Simulation summary

ThCaBr6 (space group Pmma), isolated sheet, 1L by r²SCAN+D3(BJ) (remark: doubtful: a label or description may not fit the structure that was computed) → ionization energy 6.75 eV